Simulation summary

6R-CaSi2 (R-3m), Na substituting for Ca, 1 in 8 / LAK (remark: doubtful: it includes the strain energy of another functional's geometry) / energy of substitution 0.94 eV
NbNi₉Si₂ (P4/mmm), Ge substitutional on Si (Ge_Si), 1 out of 8 / r2SCAN / unit cell dimension a 3.548 Å / c-axis length 10.50 Å / ⟨dNN⟩ (dopant site, 12-fold coordination) 2.504 Å / atomic volume change ΔΩ/Ω0 0.475 %
F₆NiPt (R3̄), neutral vacancy on the Ni sublattice (V_Ni), cell size N_atoms = 32 / PBEsol / calculated largest energy gap near the Fermi level 0.789 eV / calculated HOMO-LUMO gap 0.000 eV
DyNi2P2 (I4/mmm) / PBEsol+DMFT / largest long-lived d-shell local moment in the paramagnetic state 0.000 Bohr magnetons / largest equal-time local magnetic moment of any d shell 0.965 Bohr magnetons / quasiparticle mass enhancement 1/Z 1.142